DFT results

[PET-MAD-S 1.6+D3(BJ) (machine-learned potential)] Mo2S3Se (P21/m), freestanding sheet, 3-layer slab: cleavage energy = 0.5 J/m^2
[GGA-PBE] Li4BaP2 (I41/amd), neutral Ba vacancy (V_Ba), 28-atom supercell: total spin moment m_s of the cell = 2 μB, largest local spin magnetic moment μ_spin = 0.347 μB
[PBE+D3(BJ)] Na2Li2TeSe (R3m), neutral Se vacancy (V_Se), 24-atom cell, μ_i = μ_i(pure element) (remark: doubtful: it includes the strain energy of another functional's geometry): ΔE_f = 3.9 eV
[Stillinger-Weber (force field)] ZnCd3S3Se (Amm2): bulk modulus B_0 = 65 GPa